Simulation summary

Crystal	Space group	Method	Remark	Average electron effective mass [m0]
Rb2NaRhI4Br2	C2/m	optB88-vdW	doubtful	0.90
MgGeZn2O4	Pmm2	r2SCAN+rVV10	-	0.58
Cd3HgSSe3	Amm2	LAK	-	0.08
NaLaRuH6	F-43m	DFT (LDA)	-	0.69